DFT results

Compound & Space group & Theory & Result \\
\hline
orthorhombic YInSe$_2$Br$_2$ & Pmm2 & DD-r2SCANH with spin-orbit coupling & offset of the lowest direct gap above the band gap computed with DD-r²SCANH 0.03 eV \\
monoclinic Sr$_2$CoIrO$_6$ & C2/m & r2SCAN meta-GGA & largest site-resolved magnetic moment 2.78 μB; saturation magnetization 0.58 T; absolute value of the spin polarization at E$_F$ 100 %; lowest energy among non-FM spin configurations, referenced to FM 7 meV per magnetic atom \\